[DFT (PBEsol)] a CuInP2S6-type monolayer of CuInP2S6, relaxed from a polar start, dipole pointing up (remark: the same calculation in r2SCAN+rVV10 missed its lab check; another form is lower than the polar one): height of the mobile cation above the layer's middle = 1.371 Å